Simulation summary

1. AgMgSr, slab cut parallel to the (100) plane, about 8 Å thick (on the ordered crystal's own axes): MGGAC vacuum work function 3.40 eV
2. Co2P2Zr, slab cut parallel to the (100) plane, about 7 Å thick (on the ordered crystal's own axes): r²SCAN (remark: doubtful) vacuum work function 4.47 eV
3. HfMoN2 (Pnma), (010) surface, 6.0 Å film: HSE06 vacuum work function 3.85 eV
4. MoPdPt, slab cut parallel to the (110) plane, about 11 Å thick (on the ordered crystal's own axes), with Au for the outermost Pd: HSEsol vacuum work function 5.40 eV
5. CaHfIr (No. 129), (100)-oriented surface, 9.0 Å film: vdW-DF-C09 vacuum work function 2.60 eV
6. CuP4 (No. 14), (010)-oriented surface, 9.7 Å film: HSE06 vacuum work function 5.21 eV
7. In5Nb2 (No. 127), (100)-oriented surface, 5.0 Å film: rev-vdW-DF2 vacuum work function 4.54 eV
8. CoSiSr (No. 129), (100)-oriented surface, 9.7 Å film: HSE06 vacuum work function 3.13 eV
9. Pd4Te (P-421c), (110) surface, 7.6 Å film: r²SCAN vacuum work function 4.48 eV
10. Pd5SnSe2, sheet: r2SCAN+D3(BJ) vacuum work function 4.98 eV
11. Ga-III (I4/mmm), (110) surface, 10.0 Å film: PBEsol+D3 vacuum work function 4.31 eV [expt.: Ga (Cmce): work function = 4.2 eV (metallic)]
12. Nb5Se4 (No. 87), (101)-oriented surface, 6.4 Å film: HSE06 vacuum work function 3.84 eV
13. Sr5Mg4Zn (P4/mmm), (101) surface, 15.9 Å film: BEEF-vdW vacuum work function 3.00 eV
14. AgCa2In, slab cut parallel to the (100) plane, about 10 Å thick ({110} on the underlying cubic axes), with Sr for the outermost Ca: AM05 vacuum work function 1.95 eV
15. PdPtSeTe3 (No. 156), nanosheet, 2 layers: MS-B86bl (remark: doubtful) vacuum work function 5.13 eV
16. As2IrLa (No. 166), (11-20)-oriented surface, 10.2 Å film: GAM vacuum work function 3.53 eV
17. CrB-type tantalum monoboride, (100)-oriented surface, 6.5 Å film: BEEF-vdW vacuum work function 4.51 eV [expt.: TaB (Cmcm): work function = 2.89 eV]
18. vanadium(IV) oxide (No. 87), (101)-oriented surface, 8.1 Å film: r²SCAN vacuum work function 5.61 eV [expt.: VO2 (P21/c): work function = 4.81 eV]
19. CuIr3Zn4 (No. 139), (100)-oriented surface, 4.2 Å film: SG4 vacuum work function 4.57 eV
20. AgAl2V (No. 123), (110)-oriented surface, 3.9 Å film: HSE12s (remark: doubtful) vacuum work function 4.07 eV
21. PtTi2 (No. 139), (100)-oriented surface, 9.4 Å film: PBEsol vacuum work function 3.84 eV
22. CaF2-type nickel disilicide, (311)-oriented surface, 19.5 Å film: optPBE-vdW vacuum work function 5.02 eV [expt.: NiSi2 (Fm-3m): work function = 5.03 eV]
23. InSSc2 (No. 160), (11-20)-oriented surface, 5.3 Å film: HSE06 vacuum work function 3.31 eV
24. ordered W0.75Mo0.25C, slab cut parallel to the (100) plane, about 7 Å thick ({11-20} on the underlying hexagonal axes), with Nb for the outermost Mo: LDA vacuum work function 4.30 eV